freestanding ZrO2 membrane with (010) faces and 6 cation layers, derived from the polar oIII polymorph (Pca2_1), polar axis [001], bare (2×1) slab, 2 Gd on Zr sites and 1 oxygen vacancy per 54 Å², dopants in the 2nd cation layer by r2SCAN+rVV10 (remark: not checked against measurements; the doped film is only metastable) → mean CN_eff(Gd) 6.9, average nearest-neighbor bond length of Gd 2.306 Å, average Bader charge of Gd 2.10 e, smallest gadolinium–gadolinium spacing 5.10 Å, smallest separation between gadolinium and a vacant oxygen site 2.67 Å, average change in the vectors between bonded atoms far from any dopant 0.06 Å